First-principles data

La3GeN in P4/mbm, (100) surface, 7.0 Å film
functional: r²SCAN
work function Φ: 2.5 eV

Sr2CoGe2O7 in P-42_1m, tetragonal, neutral point defect Co_Sr, 48-atom cell, from the pure elements
functional: PBEsol
defect formation enthalpy ΔHf: 7.2 eV